First-principles data

crystal	system	method	remark	adsorption energy prior to reaction, negative for binding [eV]	energy change on going from the separated reactants to the separated products [eV]	E(adsorbed products) − E(separated reactants), before desorption [eV]	product desorption energy [eV]
H-covered Si(001)-2×1	reaction Ge2H6(g) + H* → GeH3* + GeH4(g) (exchange with a surface group; the molecule's Ge atom gives one of its own H atoms to the leaving group, and takes the surface's) at a surface Si atom, 2.36 nm² cell	ωB97M-V//r²SCAN+rVV10 with a CCSD(T) cluster correction	not checked against measurements	-0.47	-0.18	-0.39	0.21